BaYPt2Zn2 (P-3m1), (10-11) surface, ending in Pt over Zn and, on the other side, ending in Y over Pt | DFT-r2SCAN | mean specific surface energy 1.05 J/m^2 | mean surface stress (f_xx + f_yy)/2 (tension positive) 0.3 N/m
LaPt2Ge2(100) (P2_1/c, #14), terminated by La over Pt and, on the other side, terminated by Ge over 2 Pt | DFT-r2SCAN | mean specific surface energy 1.31 J/m^2 | mean surface stress (f_xx + f_yy)/2 (tension positive) 0.4 N/m
Zr6C2O3N(001) (C2/m, #12), terminated by 3 Zr over C2N and, on the other side, terminated by 3 O over 3 Zr | DFT-r2SCAN | mean specific surface energy 1.45 J/m^2 | mean surface stress (f_xx + f_yy)/2 (tension positive) 0.5 N/m
MgCd3S4(110) (P-43m, #215), terminated by Cd2S2 over MgCdS2 and, on the other side, terminated by MgCdS2 over Cd2S2 | r2SCAN+rVV10 | mean specific surface energy 0.63 J/m^2 | occupied surface-state level above the bulk VBM 0.15 eV | mean surface stress (f_xx + f_yy)/2 (tension positive) 0.1 N/m